Computed values

- ZrHf$_3$O$_8$ (Amm2), V$_{O}^{0}$ defect (site 1 of 6), 24-atom host supercell, chemical potentials taken from the elemental phases: DFT-r2SCAN defect formation energy 6.54 eV
- D023 zirconium trialuminide (I4/mmm), V$_{Zr}^{0}$ defect, Al-rich limit, 40-atom supercell: rev-vdW-DF2 (remark: doubtful: it includes the strain energy of another functional's geometry) defect formation energy 0.56 eV
- cubic palladium diselenide, V$_{Pd}^{0}$ defect, Se-rich limit, 24-atom supercell: DFT-PBE defect formation energy -0.02 eV
- Hf$_2$SnZrSi$_4$O$_{16}$ (Immm), V$_{Si}^{0}$ defect (site 2 of 2), 24-atom host supercell, chemical potentials taken from the elemental phases: DFT-PBE defect formation energy 11.85 eV